Simulation summary

transition-state theory on HSE06-D3(BJ)//r2SCAN+rVV10 run on amorphous SiO2 with 4.1 OH/nm², reaction O-[C3H9Si]* + Ta(NMe2)5 → O-Ta(NMe2)4* + [C3H9Si]NMe2 (Ta(NMe2)5 = pentakis(dimethylamido)tantalum) at a full inhibitor layer of (dimethylamino)trimethylsilane (bound by SiMe3(NMe2) + H* → SiC3H9* + C2H7N; 2.8 per nm²), surface cell area 1.45 nm², p = 10 Pa (remark: not checked against measurements; from a constrained structure, not a true saddle; one patch of a glass that a learned potential made; the slab has a lower form; with estimated vibrations) finished: log10 of the surface reaction rate constant relative to the adsorbed state, k in s⁻¹, T = 250 °C = -22.9
rev-vdW-DF2//r2SCAN+rVV10 run on Mo(110) with 0.9×10¹⁴ I/cm² on its terrace, etch step *MoI2 + *I → MoI3(g) (the Mo is an adatom, and takes I from the terrace), 1.12 nm² surface cell (remark: not checked against measurements) finished: ΔE_rxn (to adsorbed products) = 0.31 eV
r2SCAN+rVV10 run on H/Si(100)-(2×1) at one H per dimer atom, reaction Si-H* + RuCp2 → Si-Ru(C5H5)* + CpH (RuCp2 = bis(cyclopentadienyl)ruthenium), 1.18 nm² supercell (remark: not checked against measurements) finished: reaction energy to the adsorbed products, relative to the separated reactants = 1.12 eV, reaction energy from the separated reactants to the separated products = 1.74 eV, gaseous product desorption energy = 0.63 eV
HISS run on polar orthorhombic hafnium dioxide (Pca2_1, no. 29), vacant Hf site (Va_{Hf}), overall spin moment 0 μB when the defect charge is -2, 1 μB when it is -3, metastable arrangement when it is -3 (remark: one charge is never the lowest (negative U); this method missed its lab check) finished: (2-/3-) triple acceptor level above the valence band = 2.68 eV, (2-/3-) triple acceptor level below the conduction band = 4.29 eV
transition-state theory on r2SCAN+rVV10 run on bare ruthenium(0001), reaction HexSH → C6H13S* + H* (HexSH = hexanethiol), surface cell area 1.01 nm², p = 10 Pa (remark: this method missed its lab check on sticking probabilities; an upper limit; no saddle was found) finished: lg of the reactive collision probability at the surface at 250 °C = 0.0
LAK on r2SCAN geometries run on amorphous InGaZnO4 with a low mass density of 5.24 g cm⁻³, Ga atom (bonded to 5 O; 3.89 Å from the defect) at an O vacancy (charge 0; the missing O was bonded to 2 In and 2 Zn; nearest metals In at 1.7 Å, Zn at 1.9 Å, In at 2.1 Å, Zn at 2.1 Å and Ga at 3.4 Å) (remark: such values missed their lab check; a learned potential made the glass) finished: ⁷¹Ga quadrupolar coupling constant C_Q = -16.4 MHz
ωB97X-D3(BJ) run on gaseous Li(allyl)⁻, doublet, anion of: (allyl)lithium (remark: more diffuse functions might bind the anion more) finished: Li Hirshfeld charge = -0.35 e, allyl Hirshfeld charge = -0.64 e, Hirshfeld spin population on the Li atom = 0.91, Hirshfeld spin population on the allyl ligand = 0.08
transition-state theory on r2SCAN+rVV10 run on bare tungsten(110), MoOCl4 adsorbed on a full inhibitor layer of ethanol (bound by EtOH → C2H5O* + ½ H2; 6.7 per nm²), less one molecule per cell,, surface cell area 1.48 nm², p = 10 Pa (remark: not checked against measurements; the inhibitors move aside, over an unknown barrier; the reference layer relaxed to a lower form; with estimated vibrations) finished: log10 of the fractional coverage of physisorbed or chemisorbed intact molecules in equilibrium with the gas at 400 °C, not counting reactions = 0.0
rev-vdW-DF2//r2SCAN+rVV10 run on amorphous Si3N4 with surface densities of 4.3 NH2 and 4.3 NH per nm², tetrakis(dimethylamido)titanium adsorbed on a full inhibitor layer of acetic acid (bound by AcOH + NH2* → C2H3O2* + NH3; 4.3 per nm²), less one molecule per cell,, 1.16 nm² supercell (remark: not checked against measurements; one patch of a glass that a learned potential made; the slab has a lower form) finished: E_ads of the molecule (negative = bound) = -0.70 eV
r2SCAN + T-matrix and Boltzmann transport run on MgO (Fm-3m), B on O's site, charge +3, B relaxed off the site, like an interstitial beside a vacancy, no free-carrier scattering (remark: this method missed its lab check on dopants that give free carriers; the defect's scattering is probably a little low) finished: n_defect for a 10% reduction in κL at 300 K = 1.6e+19 cm^-3, n_defect for a 50% reduction in κL at 300 K = 2.2e+20 cm^-3
harmonic transition-state theory on optB88-vdW//rev-vdW-DF2 run on loss of one H atom from adsorbed AlHF to the Al/Ir-terminated IrAl(110) surface, leaving AlF* and H* (remark: the same calculation in rev-vdW-DF2 missed its lab check on barriers; a bond is so stretched that an adsorbate may be little more than its pieces) finished: log10 of the rate constant of the forward reaction in s⁻¹ at 200 °C = 12.1, log10 of the rate constant of the forward reaction in s⁻¹ at 300 °C = 12.3, log10 of the rate constant of the forward reaction in s⁻¹ at 400 °C = 12.4
r2SCAN run on Ru dissolved interstitially in a-SiCN:H with 21% H, q = +2, ensemble mean over amorphous models, lowest-energy site in each (remark: this method missed its lab check; the glass is a bond-switching model; charge or spin leaves the guest in some cells; the guest binds to a flaw of the glass in some cells) finished: first-neighbour distance of the Ru atom = 1.73 angstrom
r2SCAN+rVV10 run on Ta(NMe2)5 adsorbed on bare CoSi2(111), ending in a Si-Co-Si trilayer, molecular adsorbate, areal density 0.91 nm⁻² (remark: at best metastable, as a reacted form is lower in r2SCAN+rVV10) finished: shortest N_ads–Si_surf bond distance = 1.95 angstrom, largest change in Ta–N bond distance upon adsorption = 0.327 angstrom, largest change in C–N bond distance upon adsorption = 0.046 angstrom